Calculated properties

1. bare α-Al2O3(0001), surface Al atom (bonded to 3 O, and to C of the adsorbate; 0.7 Å above the adsorbate-free surface's top heavy atom) beside reacted SiMe3(OMe) (split into C3H9OSi (on Al and O) and CH3 (on Al)), coverage 0.73 per nm²: r2SCAN ΔSCF on r2SCAN+rVV10 geometries (remark: its lab check passed, but had no case like this; other products may be lower) binding energy offset of the aluminum 2p3/2 photoemission peak from the substrate's own peak -0.71 eV, initial-state contribution to the substrate-referenced aluminum 2p3/2 binding-energy shift -0.96 eV, final-state contribution to the Al 2p3/2 core-level shift relative to the substrate peak 0.25 eV